## a-Si3N4 with 4.3 NH2/nm² and 4.3 NH/nm², trichloro(cyclopentadienyl)hafnium adsorbed on a full inhibitor layer of acetylacetone (enol) (bound by Hacac + NH2* → C5H7O2* + NH3; 3.4 per nm²), 1.16 nm² slab cell, gas phase at 10 Pa
transition-state theory on r2SCAN+rVV10 results
remark: not checked against measurements; one patch of a glass that a learned potential made; the slab has a lower form; with estimated vibrations
log10 θ_mol,eq (fractional, non-reactive) at 250 °C: -5.7

## bare (110) face of tungsten, bis(ethylbenzene)molybdenum adsorbed on a full inhibitor layer of ethanol (bound by EtOH → C2H5O* + ½ H2; 6.7 per nm²), less one molecule per cell,, 1.48 nm² slab cell, gas phase at 10 Pa
transition-state theory on r2SCAN+rVV10 results
remark: not checked against measurements; a better pose may have been missed; the reference layer relaxed to a lower form; with estimated vibrations
log10 θ_mol,eq (fractional, non-reactive) at 250 °C: -10.5